Task: estimate the r2SCAN+D3(BJ) result for Ga$_2$Al$_2$Se$_3$S [P3m1, No. 156] (under 2 GPa pressure).
Answer: lattice parameter a 3.665 Å, lattice parameter c 31.08 Å, density ρ 4.249 g/cm³, mean NN distance 2.400 Å, shortest Se nearest-neighbour distance 2.411 Å and longest Se–X distance (X = first-shell neighbor) 2.428 Å

Q: What does DFT (r2SCAN) give for V$_2$Sn [Cmcm, No. 63] (remark: doubtful: the cells may differ in a second way, such as a distortion that only some of them made, so their differences needn't come from the stated change)?
A: The n(589 nm) is 3.854, the n(193 nm) is 1.844 and the extinction coefficient κ (λ = 193 nm) is 2.428.

Experiment gives unstrained As2S3 (monoclinic, P21/c) a band gap of 2.5 eV.
Task: estimate the HSE06+D3(BJ) result for orpiment (diarsenic trisulfide) (-2.4% uniaxial deformation along [001]).
Answer: calculated E$_g$ 2.7 eV

Task: estimate the DFT (r2SCAN) result for Au$_2$In$_2$Sb [P$\bar{3}$m1, No. 164] (+1% biaxial strain parallel to (0001)) (remark: doubtful).
Answer: density of electronic states g(E) within roughly 0.2 eV on either side of the Fermi level 0.374 states/eV per atom